Calculated properties

According to PBEsol, ordered Mg$_{0.25}$Zn$_{0.75}$S (P3m1, #156) (+1.5% equibiaxial strain in (0001), other strain components zero) has an average nearest-neighbor distance ⟨d$_{NN}$⟩ of 2.350 Å, a minimum first-shell distance around Mg of 2.415 Å and a maximum distance from Mg to its first-shell neighbors of 2.472 Å.